Calculated properties

| crystal | space group | functional | result |
|---|---|---|---|
| Ba3Fe2O7 | P21/m | r2SCAN+U | largest atomic moment 3.40 μB; magnetisation 0.00 T; lead of parallel spins over the best other order -9 meV per magnetic atom |
| L21 GdAu2In | - | DFT-r2SCAN | density 12.92 g/cm³; energy above competing phases -31 meV/atom; cohesive energy 4.06 eV/atom; states at Fermi level 0.41 per eV per atom |